First-principles data

Calculations on AgSeTeY (R-3m) (fixed LaAgSeTe cell) with GGA-PBEsol (remark: doubtful) yield a me* of 0.59 m₀.

With WC, we obtain for Au3Bi (I4/mmm) a near-Fermi-level density of states (DOS, window half-width ≈ 0.2 eV) of 0.435 states/eV per atom and a mean Fermi velocity ⟨vF⟩ of 6.818 10⁵ m/s.